Computed values

PBEsol gives neutral antisite titanium on the silicon sublattice (site 1 of 2) in NbTi3Si4 [Pmmm, no. 47] (32-atom cell) a density of states within about 0.4 eV of the Fermi energy of 0.692 states/eV per atom.

r2SCAN gives MoRu [P-6m2] (under +1.2% of biaxial strain in the (0001) plane) a density of states within about 0.4 eV of the Fermi energy of 0.905 states/eV per atom.

r2SCAN predicts that molybdenum on the niobium site (6-fold site) in Ti2NbAlC2 [P3m1, no. 156] (1 in 8) has a density of states within about 0.4 eV of the Fermi energy of 0.308 states/eV per atom.

r2SCAN gives Hf5ZrCN5 [Cm, no. 8] a density of states within about 0.4 eV of the Fermi energy of 0.264 states/eV per atom and a formation energy referenced to the C2/m phases of Hf6CN5 and Zr6CN5 of -5.226 meV/atom.

PBEsol gives C substituting for N in Na3N [P6/mmm] (1 in 8) a density of states within about 0.4 eV of the Fermi energy of 0.264 states/eV per atom.

PBEsol predicts that ordered Sn0.4Ge0.6 [Cm, no. 8] has a density of states within about 0.4 eV of the Fermi energy of 0.078 states/eV per atom.

LDA gives Sn substituting for In (site 2 of 3) in In3GaSbBi3 [Pmm2] (16.7% Sn) a density of states within about 0.4 eV of the Fermi energy of 0.351 states/eV per atom.

PBE predicts that ordered Na0.5Li0.5Ba3N [P-6m2, no. 187] has a density of states within about 0.4 eV of the Fermi energy of 0.785 states/eV per atom.